[r2SCAN+rVV10] hexagonal molybdenum monocarbide (10-10)/pyrite-type ruthenium diselenide (100) interface (remark: this method failed a lab check: work of separation): work of separation = 1.69 J/m²
[r2SCAN+rVV10] orthorhombic indium monosulfide (010)/hexagonal tungsten diselenide (0001) interface: work of separation = 0.27 J/m², shortest distance across = 3.47 Å, interface dipole = 0.32 eV
[r2SCAN+rVV10] rhombohedral praseodymium aluminate (10-14)/tetragonal InGaSb2(100) [zincblende (110)] interface: work of separation = 0.79 J/m², shortest distance across = 1.94 Å, interface dipole = -0.83 eV
[r2SCAN+rVV10] Pnnm NiSb2(110) on P63mc MoN(10-10): work of separation = 2.21 J/m², shortest distance across = 1.94 Å, contact potential = 0.33 eV
[r2SCAN+rVV10] P63/mmc Ti2GaN(0001) on P4/mmm CoPt(101): work of separation = 5.34 J/m², shortest distance across = 2.41 Å, contact potential = -0.23 eV
[r2SCAN+rVV10] orthorhombic calcium orthostannate (010)/tetragonal silver gallium selenide (101) interface: work of separation = 0.88 J/m², shortest distance across = 2.12 Å, interface dipole = -2.34 eV
[r2SCAN+rVV10] Pm-3m YZn(100) on P-3m1 Pd3P2S8(0001) (remark: this method failed a lab check: work of separation): work of separation = 2.19 J/m²
[r2SCAN+rVV10] tetragonal Ta5Ge3(101)/hexagonal Pt2Ge(11-21) interface: work of separation = 3.71 J/m², shortest distance across = 2.53 Å, contact potential = -1.25 eV
[r2SCAN+rVV10] cubic gallium nitride (100)/defect chalcopyrite zinc indium telluride (100) interface: work of separation = 1.67 J/m², shortest distance across = 1.83 Å, interface dipole = 0.50 eV
[r2SCAN+rVV10] tetragonal cadmium tin arsenide (101)/tetragonal zinc tin arsenide (101) interface, coincidence cell 2: work of separation = 1.47 J/m², shortest distance across = 2.45 Å, interface dipole = -0.21 eV
[r2SCAN+rVV10] trigonal lanthanum oxyselenide (01-11)/tetragonal barium orthostannate (001) interface: work of separation = 0.83 J/m², shortest distance across = 2.64 Å, interface dipole = 1.52 eV
[r2SCAN+rVV10] fcc cobalt(111)/chalcopyrite CuBS2(103) interface (remark: this method failed a lab check: work of separation): work of separation = 1.83 J/m²